Simulation summary

[r2SCAN meta-GGA] ZnGa2GeN4 (I-42m): ε_∞ (r2SCAN) = 5.56
[RPBE] Ba2Ni2Rh intermetallic (R-3m), (0001)-oriented surface: RPBE-calculated hydrogen adsorption energy ΔE_H* = -0.43 eV, RPBE-calculated sulfur adsorption energy ΔE_S* = -2.512 eV, ΔE_H* − ΔE_S* (RPBE) = 2.08 eV
[r2SCAN meta-GGA] V2AlN (P63/mmc), (10-10) surface: electron work function = 3.99 eV
[r2SCAN meta-GGA] Cu2MoO4 (copper molybdenum oxide) (Fddd): mass density = 4.64 g cm⁻³, ΔE vs. competing phases = 52 meV/atom, cohesive energy = 4.90 eV per atom